Q: What does rev-vdW-DF2 + harmonic transition-state theory give for outward diffusive transport of C at the mixed Al–Sc termination of Al3Sc(111) (C areal density 1.1 nm⁻², from the energetically preferred site 2.15–4.3 Å below the surface to that in the top 2.15 Å) (remark: not checked against measurements; run without spin, though it may be magnetic)?
A: The rate constant at 200 °C expressed as log₁₀(k/s⁻¹) is -4.7, the rate constant at 300 °C expressed as log₁₀(k/s⁻¹) is -1.6 and the rate constant at 400 °C expressed as log₁₀(k/s⁻¹) is 0.6.

Task: estimate the r2SCAN+rVV10 + harmonic transition-state theory on rescaled rev-vdW-DF2 geometries and vibrations result for outward nitrogen transport at the (100)-oriented copper surface (θ_N = 1.7 nm⁻², IS: lowest subsurface minimum at depth ≤ 2.15 Å, FS: lowest on-surface minimum).
Answer: rate constant at 200 °C expressed as log₁₀(k/s⁻¹) 12.2, rate constant at 300 °C expressed as log₁₀(k/s⁻¹) 12.4 and rate constant at 400 °C expressed as log₁₀(k/s⁻¹) 12.5

Task: estimate the transition-state theory on PBE0-D3(BJ) with Lindemann falloff result for the gas-phase reaction SiCl3CH2CHCH2 → CH2CHCH2Cl + SiCl2 (remark: the same calculation in ωB97M-V missed its lab check on main-group rates).
Answer: log10 of the rate constant in s⁻¹ at 300 °C in 100 Pa of N2 -16.0

Task: estimate the transition-state theory on ωB97M-V//PBE0-D3(BJ) with Lindemann falloff result for the gas-phase reaction Al(N(CH3)2)2(dmap) → AlH(N(CH3)2)(dmap) + CH3NCH2 (dmap: 1-dimethylamino-2-propoxide) (remark: this method missed its lab check on main-group rates).
Answer: log10 of the rate constant in s⁻¹ at 300 °C in 100 Pa of N2 -6.7

Task: estimate the transition-state theory on r2SCAN+rVV10 result for the reaction Si-C + NH3 → Si-NH2 + H-C of one molecule with one Si-C bond in hydrogenated amorphous silicon carbonitride (a-SiCN:H, 39 at.% H, Si36N22C28H54 cell) (single site chosen for a low-energy transition state: bond length 1.92 Å, Si under attack with 2 N and 2 C neighbors, departing C with 1 H and 3 Si neighbors and angles to the bond of 93°, 102° and 146°) (remark: not checked against measurements; the glass is a bond-switching model; may be several orders of magnitude too high; no tunnelling or back reaction).
Answer: log₁₀ k (k in s⁻¹, from the reactant complex, 25 °C) -9.2 and log₁₀ k_eff (effective rate per bond in s⁻¹, equilibrium with 1 bar gas, 25 °C) -9.2

Task: estimate the transition-state theory on ωB97M-V//PBE0-D3(BJ) with Lindemann falloff result for the gas-phase reaction Al(C2H5)2I → AlH(C2H5)I + C2H4 (remark: this method missed its lab check on main-group rates).
Answer: log10 of the rate constant in s⁻¹ at 300 °C in 100 Pa of N2 0.1

Q: What does transition-state theory on r2SCAN+rVV10 give for the reaction Si-N + H2 → Si-H + H-N of one molecule with one Si-N bond in Si40O40N18C10H14 model of amorphous SiOCN with 11 at.% hydrogen (at one 1.75 Å Si–N bond selected for a low-energy product, attacked Si coordinated by 2 O and 2 N, leaving N by 3 Si at 125° and 126° to that bond) (remark: not checked against measurements; the glass is a bond-switching model; may be several orders of magnitude too high; no tunnelling or back reaction)?
A: The log₁₀ k (k in s⁻¹, from the reactant complex, 25 °C) is -31.4 and the log₁₀ k_eff (effective rate per bond in s⁻¹, equilibrium with 1 bar gas, 25 °C) is -32.8.

Q: What does r2SCAN+rVV10 + harmonic transition-state theory on rescaled rev-vdW-DF2 geometries and vibrations give for O diffusion toward the bulk at the tetragonal WSi2(112) surface with Si termination (O coverage 1.2 × 10¹⁴ cm⁻², on-surface → subsurface (to 2.15 Å depth), lowest-energy site for each) (remark: not checked against measurements)?
A: The rate constant at 200 °C expressed as log₁₀(k/s⁻¹) is -20.5, the rate constant at 300 °C expressed as log₁₀(k/s⁻¹) is -14.7 and the rate constant at 400 °C expressed as log₁₀(k/s⁻¹) is -10.5.

Task: estimate the BEEF-vdW + harmonic transition-state theory on rescaled rev-vdW-DF2 geometries and vibrations result for outward diffusion of N at the Ru(0001) surface (1.7 N atoms/nm², from its most stable site up to 2.15 Å deep to that on the surface).
Answer: rate constant at 200 °C expressed as log₁₀(k/s⁻¹) 8.0, rate constant at 300 °C expressed as log₁₀(k/s⁻¹) 8.9 and rate constant at 400 °C expressed as log₁₀(k/s⁻¹) 9.5

Q: What does transition-state theory on ωB97M(2)//PBE0-D3(BJ) with Lindemann falloff give for the gas-phase reaction Rh(MeCp)(chd) → Rh(cyclo[CH2CHCHCHCHCH]) + MeCpH (MeCpH: 1-methylcyclopentadiene, chd: 1,3-cyclohexadiene) (remark: the same calculation in ωB97M-V missed its lab check on main-group rates; the saddle lies below the separated products; a ground state's spin is unsure)?
A: The log10 of the rate constant in s⁻¹ at 300 °C in 100 Pa of N2 is -15.0.

Task: estimate the transition-state theory on r2SCAN+rVV10 result for the reaction Si-O + H2O → Si-OH + H-O of one molecule with one Si-O bond in MgSiO3 (amorphous) (breaking one 1.71 Å bond picked to give a low-energy product, where the target Si has 4 bonds to O and the outgoing O has 2 to Si and 1 to Mg, the breaking one meeting the others at 112° and 112°) (remark: not checked against measurements; a learned potential made the glass; other bonds change too; may be several orders of magnitude too high; the search is unsure in glasses with a metal; includes the molecule's move from another atom, where it may react more easily; no tunnelling or back reaction).
Answer: log₁₀ k (k in s⁻¹, from the reactant complex, 25 °C) -27.1

Q: What does r2SCAN+rVV10 + harmonic transition-state theory on rescaled rev-vdW-DF2 geometries and vibrations give for inward diffusion of C at the Al-terminated θ-CuAl2(001) surface (1.4 C atoms/nm², from its most stable site on the surface to that up to 2.15 Å deep) (remark: not checked against measurements)?
A: The rate constant at 200 °C expressed as log₁₀(k/s⁻¹) is -1.6, the rate constant at 300 °C expressed as log₁₀(k/s⁻¹) is 1.0 and the rate constant at 400 °C expressed as log₁₀(k/s⁻¹) is 2.8.